Computed values

Q: What does DFT (r2SCAN) give for Ir2Al2Si (P-3m1)?
A: The energy of formation is -0.80 eV/atom.

Task: estimate the DFT (r2SCAN) result for trigonal K3Sr(BO3)2 (P-3m1, #164).
Answer: energy of formation -2.37 eV/atom